{"compound": "Co3RuSi8", "space_group": "Pm-3m", "method": "DFT (PBE)", "remark": "doubtful: it includes the strain energy of another functional's geometry", "energy of mixing from CoSi2 and RuSi2 in the Fm-3m structure [meV/atom]": 8.358}
{"compound": "CoRuSi4", "space_group": "P4/mmm, no. 123", "method": "MACE-MPA-0 (machine-learned potential)", "remark": "doubtful: the cell and its end members may not have kept one structure", "energy of mixing from CoSi2 and RuSi2 in the Fm-3m structure [meV/atom]": -4.335}